Computed values

MeOH adsorbed on fluorinated α-Al2O3(0001), with 15.3 bridging F per nm², molecularly adsorbed at 0.73 per nm² / RPA@PBEsol//r2SCAN+rVV10 (remark: not checked against measurements) / adsorption energy (negative if bound) -0.16 eV
LuPt2B (P6222, hexagonal), relaxed using the r2SCAN functional / r2SCAN + spin-orbit coupling / ballistic conductance per area (across the (0001) plane) 0.0936 ×10¹⁵ S/m² / ballistic conductance per area (across the (10-10) plane) 0.0885 ×10¹⁵ S/m² / ballistic conductance per area (across the (11-20) plane) 0.0879 ×10¹⁵ S/m² / ballistic conductance per area (across the (10-11) plane) 0.0935 ×10¹⁵ S/m²